Computed values

| compound | space group | system | method | remark | result |
|---|---|---|---|---|---|
| indium monoselenide | - | two-dimensional (2D) nanosheet | PBEsol+D3(BJ) | - | ionization potential 6.06 eV |
| tetragonal Mg3Pb3S2Se4 | #99 | - | GGA-PBE | - | theoretical smallest direct gap 1.009 eV |
| orthorhombic CdAgCu intermetallic | #74 | - | GGA-PBEsol | - | lattice constant a 4.958 Å; lattice constant b 5.532 Å; lattice constant c 7.168 Å; density 9.589 g/cm³; mean distance to the nearest neighbour 2.659 Å; shortest distance from Cd to its first shell of neighbours 2.917 Å |
| rhombohedral HfTaC2 (hafnium tantalum carbide) | #166 | - | GGA-PBE | - | volume 11.8 Å³ per atom |
| LaCuGe | P63/mmc | - | WC | doubtful | density of states within about 0.2 eV of the Fermi level 0.252 states/eV per atom |
| BiSbSe2Te | R3m | +2.4% biaxial strain in the (0001) plane | PET-OMAD-S+D3(BJ) (machine-learned potential) | - | lowest optical phonon at the zone centre (negative if imaginary) 54.01 cm⁻¹ |
| YAlO3 | R-3c | +1.12% shear strain between [0001] and [1-100] | GGA-PBEsol | - | mean distance to the nearest neighbour 1.954 Å; shortest distance from Y to its first shell of neighbours 2.227 Å; longest distance from Y to its first shell of neighbours 2.235 Å |
| tetragonal LaFe2P2 (lanthanum iron phosphide) | #139 | under biaxial strain of +1.6% in the (001) plane | GGA-PBE | doubtful | energy relative to the unstrained cell 5.478 meV/atom |